* trigonal Ca2MgO3 (P-3m1): PBEsol+D3(BJ) heat of formation -3.16 eV per atom
* tetragonal Ba4Mg3Zn (P4/mmm): rMS-RPBEl heat of formation -0.06 eV per atom